{"compound": "Bi2V2WMoO14", "space_group": "P-1", "system": "(001) surface", "method": "r2SCAN+rVV10", "depth of the valence band maximum below the vacuum level in semilocal DFT [eV]": 9.25, "semilocal EA [eV]": 7.09}
{"compound": "triclinic Cd4AlCrOB4F27", "space_group": "P1", "method": "HSE06 hybrid DFT", "theoretical minimum direct energy gap [eV]": 2.56, "theoretical SOC-corrected band gap [eV]": 2.52}
{"compound": "rhombohedral scandium zirconate", "space_group": "R3", "method": "HSE06 hybrid DFT", "theoretical minimum direct energy gap [eV]": 5.64, "ρ_calc [g cm⁻³]": 4.41, "decomposition energy ΔEd (compound minus competing phases) [meV/atom]": 115}
{"compound": "cubic BeLa2GeO6", "space_group": "Fm-3m", "method": "HSEsol", "theoretical minimum direct energy gap [eV]": 4.99, "ρ_calc [g cm⁻³]": 7.33, "decomposition energy ΔEd (compound minus competing phases) [meV/atom]": 128}